At the AFQMC on cohesion (with the RPA's size correction) level, Li5YO4 in P2/m, #10 shows an AFQMC atomization energy per atom of 4.831 eV/atom and a relative correlation contribution to the cohesive energy of 33 %.

According to AFQMC on cohesion (with the RPA's size correction), ZnBeSn2N4 in I-4, #82 has an AFQMC atomization energy per atom of 4.159 eV/atom and a relative correlation contribution to the cohesive energy of 52 %.

Experimentally, SrO (Fm-3m) has a cohesive energy of 5.2 eV per atom (atomization enthalpy at 298 K, from measured heats, thermochemical cycle). According to AFQMC on cohesion (with the RPA's size correction), rock-salt strontia in Fm-3m, #225 has an AFQMC atomization energy per atom of 5.222 eV/atom and a relative correlation contribution to the cohesive energy of 36 %.

At the AFQMC on cohesion (with the RPA's size correction) level, ilmenite sodium bismuthate(V) in R-3, #148 shows an AFQMC atomization energy per atom of 3.627 eV/atom and a relative correlation contribution to the cohesive energy of 63 %.

At the AFQMC on cohesion (with the RPA's size correction) level, LiSbSe2 in R-3m shows an AFQMC atomization energy per atom of 3.12 eV/atom and a relative correlation contribution to the cohesive energy of 62 %.

According to AFQMC on cohesion (with the RPA's size correction), Zn2AlO2N in Cmc2_1, #36 has an AFQMC atomization energy per atom of 4.53 eV/atom and a relative correlation contribution to the cohesive energy of 37 %.

According to AFQMC on cohesion (with the RPA's size correction), Al2GeS in I-42d, #122 has an AFQMC atomization energy per atom of 4.08 eV/atom and a relative correlation contribution to the cohesive energy of 38 %.

According to AFQMC on cohesion (with the RPA's size correction), Ba2Zn(PO4)2 in C2/m, #12 has an AFQMC atomization energy per atom of 5.44 eV/atom and a relative correlation contribution to the cohesive energy of 35 %.

At the AFQMC on cohesion (with the RPA's size correction) level, ordered Ba0.8Sr0.2O in I4/m, #87 shows an AFQMC atomization energy per atom of 5.12 eV/atom and a relative correlation contribution to the cohesive energy of 40 %.

At the AFQMC on cohesion (with the RPA's size correction) level, AgZn2BO4 in I-42m, #121 shows an AFQMC atomization energy per atom of 4.518 eV/atom and a relative correlation contribution to the cohesive energy of 37 %.

According to AFQMC on cohesion (with the RPA's size correction), Li4AgF5 in R-3m, #166 has an AFQMC atomization energy per atom of 4.11 eV/atom and a relative correlation contribution to the cohesive energy of 28.2 %.

At the AFQMC on cohesion (with the RPA's size correction) level, SrH(OH) in P4/nmm, #129 shows an AFQMC atomization energy per atom of 3.78 eV/atom and a relative correlation contribution to the cohesive energy of 31 %.